Simulation summary

- single W adatom at an A step (with a square microfacet) of Ag(111): transition-state theory on PBEsol with r2SCAN+rVV10's prefactor (remark: the same calculation in r2SCAN+rVV10 missed its lab check on barriers; the adatom is metastable, as it's lower once it enters or rearranges the surface) hopping rate per path along the step edge, at its foot, at 25 °C 11000 s⁻¹, hopping rate per path along the step edge, at its foot, at 100 °C 500000 s⁻¹, hopping rate per path along the step edge, at its foot, at 250 °C 4e+07 s⁻¹, hopping rate per path along the step edge, at its foot, at 400 °C 4.6e+08 s⁻¹
- isolated Bi adatom at the B-type step (triangular microfacet) on Hf(0001): transition-state theory on r2SCAN+rVV10 with PBEsol's prefactor (remark: this method missed its lab check on barriers; the slab's magnetism may be an artefact) hopping rate per path along the step edge, at its foot, at 25 °C 380000 s⁻¹, hopping rate per path along the step edge, at its foot, at 100 °C 7.9e+06 s⁻¹, hopping rate per path along the step edge, at its foot, at 250 °C 2.5e+08 s⁻¹, hopping rate per path along the step edge, at its foot, at 400 °C 1.7e+09 s⁻¹
- isolated Cu adatom at the B-type step (triangular microfacet) on Pd(111): transition-state theory on RPBE with PBEsol's prefactor (remark: the same calculation in r2SCAN+rVV10 missed its lab check on barriers; the slab's magnetism may be an artefact) hopping rate per path along the step edge, at its foot, at 25 °C 1.8e+07 s⁻¹, hopping rate per path along the step edge, at its foot, at 100 °C 1.9e+08 s⁻¹, hopping rate per path along the step edge, at its foot, at 250 °C 2.9e+09 s⁻¹, hopping rate per path along the step edge, at its foot, at 400 °C 1.3e+10 s⁻¹
- a single Pd adatom at a B step (with a triangular microfacet) of Zn(0001): transition-state theory on PBEsol with r2SCAN+rVV10's prefactor (remark: the same calculation in r2SCAN+rVV10 missed its lab check on barriers; the adatom is metastable, as it's lower once it enters or rearranges the surface; the prefactor is assumed, and may be tenfold off) hopping rate per path along the step edge, at its foot, at 25 °C 1.8e+09 s⁻¹, hopping rate per path along the step edge, at its foot, at 100 °C 7.3e+09 s⁻¹, hopping rate per path along the step edge, at its foot, at 250 °C 3.5e+10 s⁻¹, hopping rate per path along the step edge, at its foot, at 400 °C 8.4e+10 s⁻¹
- a single Zn adatom at an A step (with a square microfacet) of Au(111): transition-state theory on PBEsol with r2SCAN+rVV10's prefactor (remark: the same calculation in r2SCAN+rVV10 missed its lab check on barriers) hopping rate per path along the step edge, at its foot, at 25 °C 2700 s⁻¹, hopping rate per path along the step edge, at its foot, at 100 °C 190000 s⁻¹, hopping rate per path along the step edge, at its foot, at 250 °C 2.5e+07 s⁻¹, hopping rate per path along the step edge, at its foot, at 400 °C 3.8e+08 s⁻¹